{"compound": "Fe3O4", "space_group": "I41/amd", "method": "DFT-r2SCAN", "D(E) averaged from about 0.4 eV below to about 0.4 eV above EF [states/eV per atom]": 0.484, "spin polarization around the Fermi energy [%]": -99.81, "largest local spin magnetic moment μ_spin [Bohr magnetons]": 4.038, "measured": "Fe3O4 (Fd-3m): ordered moment 3.82 μB (single crystal, for Fe, 298 K, A (tetrahedral) site, 1.2% Ti, room temperature uncertain)"}
{"compound": "Ta6Nb", "system": "film, in (100) orientation,, thickness ≈ 10 Å, indexed as {210} in the underlying cubic cell", "method": "DFT-PBEsol", "a-axis lattice constant [Å]": 3.278, "unit-cell edge length b [Å]": 7.336, "average nearest-neighbor distance ⟨dNN⟩ [Å]": 2.749, "thickness d from the bottommost to the topmost atom [Å]": 8.937}
{"compound": "Ga2TeSe", "space_group": "Pnma", "system": "sheet, 2 layers", "method": "LDA (VWN)", "conduction-band effective mass [m_e]": 0.14}
{"compound": "ScRuNiSi2", "space_group": "I-4m2", "method": "r2SCAN+rVV10", "D(E) averaged from about 0.4 eV below to about 0.4 eV above EF [states/eV per atom]": 0.430}
{"compound": "rhombohedral SrUO4", "method": "TPSSh", "computed widest gap in the density of states around EF [eV]": 3.043, "computed energy of the lowest unoccupied state relative to the highest occupied state [eV]": 3.043}
{"compound": "In3Al3P4As2", "space_group": "P3m1", "system": "N_P (site 4 of 4), 1 out of 12", "method": "DFT-r2SCAN", "substitution energy E_sub [eV]": 0.5}
{"compound": "TiRhAs", "system": "film, in (110) orientation,, thickness ≈ 8 Å, indices referred to the ordered cell, Sb substituted for the outermost As", "method": "r2SCAN-L", "WF [eV]": 4.2}
{"compound": "MgPtPdGe", "space_group": "F-43m", "system": "(110) face, 4.4-Å-thick slab", "method": "r2SCAN+rVV10", "WF [eV]": 4.1}
{"compound": "MgCdI4", "space_group": "R-3m", "system": "Cu_Cd, 1 out of 4", "method": "rVV10", "net spin magnetic moment per cell [Bohr magnetons]": 1, "largest local spin magnetic moment μ_spin [Bohr magnetons]": 0.322}
{"compound": "Pt5In", "space_group": "C2/m", "system": "(010) surface, 8.5 Å film", "method": "r2SCAN+SOC", "WF [eV]": 5.2}
{"compound": "CuGaCl2I2", "space_group": "P1", "system": "v_Ga^0, simulation box of 36 atoms", "method": "DFT-r2SCAN", "computed widest gap in the density of states around EF [eV]": 1.425, "computed energy of the lowest unoccupied state relative to the highest occupied state [eV]": 0.021}
{"compound": "K3ZrNb2O9", "space_group": "P-3m1", "method": "DFT-r2SCAN", "D(E) averaged from about 0.4 eV below to about 0.4 eV above EF [states/eV per atom]": 0.389}
{"compound": "Zr3V2C5", "space_group": "C2/m", "system": "Ge substituting for C (next to 3 V and 3 Zr), 1 in 15", "method": "DFT-r2SCAN", "D(E) averaged from about 0.4 eV below to about 0.4 eV above EF [states/eV per atom]": 0.305}
{"compound": "CoNiAl5", "space_group": "Cm", "method": "SOGGA11", "D(E) averaged from about 0.4 eV below to about 0.4 eV above EF [states/eV per atom]": 0.500, "spin polarization around the Fermi energy [%]": -7.73, "largest local spin magnetic moment μ_spin [Bohr magnetons]": 0.465}
{"compound": "SrMg3La2", "space_group": "P4/mmm", "system": "(110) surface, 11.3 Å film", "method": "DFT-r2SCAN", "WF [eV]": 3.0}
{"compound": "CaZn2GaAl", "space_group": "I-4m2", "system": "(100) face, 10.1-Å-thick slab", "method": "DFT (LDA)", "remark": "doubtful", "D(E) averaged from about 0.2 eV below to about 0.2 eV above EF [states/eV per atom]": 0.396}
{"compound": "In4S2Se3Te", "system": "neutral Se vacancy (site 2 of 3) in a sheet, 20-atom cell", "method": "HLE16", "remark": "doubtful", "ionization potential (IP) [eV]": 7.5}
{"compound": "H8CdCuO4Cl4", "space_group": "P-1", "method": "SOGGA11", "largest local spin magnetic moment μ_spin [Bohr magnetons]": 0.606}
{"compound": "Hf2Pt2Se5Te3", "space_group": "Pm", "system": "F_i^0, simulation box of 24 atoms", "method": "rVV10", "D(E) averaged from about 0.4 eV below to about 0.4 eV above EF [states/eV per atom]": 0.263}
{"compound": "LaLuO3", "space_group": "P63/mmc", "method": "DFT-PBEsol", "bulk modulus B0 [GPa]": 139}
{"compound": "ZrAg2", "space_group": "I4/mmm", "system": "Ti substituting for Zr, 1 in 9", "method": "BEEF-vdW", "remark": "doubtful: it includes the strain energy of another functional's geometry", "substitution energy E_sub [eV]": 0.4}
{"compound": "Nb2Co3Sn", "space_group": "P63/mmc", "system": "(10-10) surface, 4.3 Å film", "method": "r2SCAN+rVV10", "remark": "doubtful", "spin polarization around the Fermi energy [%]": -32.91}
{"compound": "Hf7TaC6N2", "space_group": "Cm", "system": "v_Hf^0 (site 6 of 7), simulation box of 48 atoms", "method": "DFT-r2SCAN", "mean outward NN displacement Δr around the defect [Å]": 0.106, "maximum host-atom displacement Δr_max [Å]": 0.118}
{"compound": "Na2TiTeO6", "space_group": "R3", "method": "DFT-HSE06", "formation energy [eV atom⁻¹]": -2.0}